First-principles data

When CH$_3$CCCCH* → CH$_2$CCCCH* + H* on Mo(110) is calculated with optB88-vdW//rev-vdW-DF2 (remark: the same calculation in rev-vdW-DF2 missed its lab check), the energy barrier for the surface reaction from the adsorbed initial state is 0.69 eV and the saddle-point energy with respect to the gaseous reactant is -4.65 eV.

We ran RPBE//rev-vdW-DF2 on the dissociation of adsorbed Al(CH$_3$CH(CH$_2$)CH$_3$)Br into adsorbed AlBr and CH$_3$CH(CH$_2$)CH$_3$ on Al-terminated Al$_3$Ti(110) and found that its energy barrier for the surface reaction from the adsorbed initial state is 0.49 eV.

When the reaction Ni(iPr-amd)2* → Ni(CH3CH(CH2)NC(CH3)NCH(CH3)CH3)(iPr-amd)* + H* on Al/Ni-terminated NiAl(110) (iPr-amd: N,N'-diisopropylacetamidinate) is calculated with RPBE//rev-vdW-DF2 (remark: the reactant is unbound in this method, so this means little), the energy barrier for the surface reaction from the adsorbed initial state is 1.24 eV.

We ran r²SCAN+rVV10//rev-vdW-DF2 on the step SiI$_3$N(C(CH$_3$)(NCH(CH$_3$)$_2$))(CH(CH$_3$)$_2$)(ad) → MeC(NiPr)2(ad) + SiI$_3$(ad) at the Ni-terminated (100) face of δ-phase Ni$_2$Si (axis convention b < a < c) (iPr-amd: N,N'-diisopropylacetamidinate) (remark: the same calculation in rev-vdW-DF2 missed its lab check; a lower, chelated state may have been missed; the path may rise further; only an estimate, as no saddle converged; further bonds break past the saddle) and found that its energy barrier for the surface reaction from the adsorbed initial state is 0.07 eV.

We ran optB88-vdW//rev-vdW-DF2 on the reaction AlH(Cp)* → AlH* + (Cp)* on Al/Ir-terminated IrAl(110) (remark: the same calculation in rev-vdW-DF2 missed its lab check; only an estimate, as no saddle converged) and found that its energy barrier for the surface reaction from the adsorbed initial state is 0.67 eV.

When the surface reaction CHC_ads → C2_ads + H_ads on NiSi(010) terminated by both Ni and Si atoms (axis convention b < a < c) is calculated with RPBE//rev-vdW-DF2 (remark: the surface itself rearranges), the energy barrier for the surface reaction from the adsorbed initial state is 1.10 eV.

We ran r²SCAN+rVV10//rev-vdW-DF2 on CH$_2$C* → CHC* + H* on Ru(10-15) (remark: the same calculation in rev-vdW-DF2 missed its lab check) and found that its energy barrier for the surface reaction from the adsorbed initial state is 0.26 eV.

We ran RPBE//rev-vdW-DF2 on the dissociation of adsorbed CH$_2$C(O)CHCC to adsorbed CH$_2$CCHCC and O on Sc/Si-terminated ScSi(010) (unit cell with c < a < b) and found that its energy barrier for the surface reaction from the adsorbed initial state is 1.56 eV.

We ran RPBE//rev-vdW-DF2 on the reaction cyclo[BBB]* → BBB* on Rh(111) (remark: the saddle has no imaginary mode on a rigid slab) and found that its energy barrier for the surface reaction from the adsorbed initial state is 0.00 eV.

When NH$_3$(ads) → NH$_2$(ads) + H(ads) on acetylacetonate-covered Ir(111) (3.1 ligands/nm²) (1.61 nm² cell, acac: acetylacetonate) is calculated with RPBE//rev-vdW-DF2 (remark: the layer rearranges into a higher form than its reference, and a lower one may exist; the layer has a lower arrangement that the search missed; the layer rearranges into a lower form than its reference; the search may have missed a lower arrangement of the layer), the energy barrier for the surface reaction from the adsorbed initial state is 1.43 eV.

When the reaction SiH2CH3* → CH3* + SiH2* on Si-terminated tetragonal MoSi2(112) is calculated with r²SCAN+rVV10//rev-vdW-DF2 (remark: the same calculation in rev-vdW-DF2 missed its lab check; only an estimate, as no saddle converged), the energy barrier for the surface reaction from the adsorbed initial state is 0.89 eV.

We ran RPBE//rev-vdW-DF2 on the surface reaction TiBr$_3$(ads) → TiBr$_2$(ads) + Br(ads) on C49-TiSi$_2$(021) with Si termination (lattice parameters a < c < b) (remark: the surface itself rearranges) and found that its energy barrier for the surface reaction from the adsorbed initial state is 0.17 eV.

We ran rev-vdW-DF2 on the transformation of surface-bound Mo(NH)F$_4$ into surface-bound Mo(HF)NF$_3$ on the Mo/N-terminated (001) facet of β-phase Mo$_2$N (remark: this method missed its lab check) and found that its energy barrier for the surface reaction from the adsorbed initial state is 1.18 eV.

We ran r²SCAN+rVV10//rev-vdW-DF2 on the elementary step CH$_3$CHCH* + * → CH$_2$CHCH* + H* on RuAl(100) with Al termination (remark: the same calculation in rev-vdW-DF2 missed its lab check) and found that its energy barrier for the surface reaction from the adsorbed initial state is 1.37 eV.

When the elementary step SiH$_3$OC(CH$_3$)(CHC(CH$_3$)(O))* → acac* + SiH$_3$* over the Co/Si-terminated CoSi$_2$(110) slab (acac: acetylacetonate) is calculated with r²SCAN+rVV10//rev-vdW-DF2 (remark: the same calculation in rev-vdW-DF2 missed its lab check; a lower, chelated state may have been missed; it probably has a faster way to split), the energy barrier for the surface reaction from the adsorbed initial state is 0.92 eV.

We ran rev-vdW-DF2 on the surface reaction CH$_3$CHCH$_2$_ads → CH$_3$CHCH_ads + H_ads on CoAl(110), Al/Co termination (remark: this method missed its lab check) and found that its energy barrier for the surface reaction from the adsorbed initial state is 0.27 eV and its saddle-point energy with respect to the gaseous reactant is -1.12 eV.

When the reaction iPr-amd* → CH3CH(CH2)NC(CH3)NCH(CH3)CH3* + H* on Co(0001) (iPr-amd: N,N'-diisopropylacetamidinate) is calculated with optB88-vdW//rev-vdW-DF2 (remark: the same calculation in rev-vdW-DF2 missed its lab check), the energy barrier for the surface reaction from the adsorbed initial state is 0.94 eV.

We ran r²SCAN+rVV10//rev-vdW-DF2 on CH(a) → C(a) + H(a) over the Hf/N-terminated HfN(100) facet (remark: the same calculation in rev-vdW-DF2 missed its lab check; the program warned about an electronic state) and found that its energy barrier for the surface reaction from the adsorbed initial state is 1.26 eV.

When the reaction Sc(acac)3* → Sc(CH3C(O)CHC(CH2)O)(acac)2* + H* on Al/Sc-terminated Al3Sc(111) (acac: acetylacetonate) is calculated with r²SCAN+rVV10//rev-vdW-DF2 (remark: the same calculation in rev-vdW-DF2 missed its lab check), the energy barrier for the surface reaction from the adsorbed initial state is 0.69 eV and the saddle-point energy with respect to the gaseous reactant is -2.42 eV.

We ran rev-vdW-DF2 on the elementary step CH$_3$CHCHC* + * → CH$_2$CHCHC* + H* on Mo$_3$Si(110) with Si termination (remark: this method missed its lab check) and found that its energy barrier for the surface reaction from the adsorbed initial state is 1.15 eV.

When splitting of an adsorbed CF species into atomic C and atomic F, both adsorbed on W(110) is calculated with rev-vdW-DF2 (remark: this method missed its lab check), the energy barrier for the surface reaction from the adsorbed initial state is 0.70 eV.

When the surface reaction CH$_3$CHCHC(CH$_3$)O_ads → CH$_3$CCHC(CH$_3$)O_ads + H_ads on RhAl(110), Al/Rh termination is calculated with rev-vdW-DF2 (remark: this method missed its lab check), the energy barrier for the surface reaction from the adsorbed initial state is 0.83 eV and the saddle-point energy with respect to the gaseous reactant is -0.91 eV.

We ran r²SCAN+rVV10//rev-vdW-DF2 on cyclo[CH(O)CHCHCHCH]_ad → CHCHCHCHCHO_ad on the (111) surface of Cu (remark: the same calculation in rev-vdW-DF2 missed its lab check) and found that its energy barrier for the surface reaction from the adsorbed initial state is 0.77 eV.

We ran RPBE//rev-vdW-DF2 on the elementary step CH$_3$CCHCCH$_2$* + * → CH$_3$CCHCCH* + H* on NiSi$_2$(111) with Si termination and found that its energy barrier for the surface reaction from the adsorbed initial state is 1.39 eV.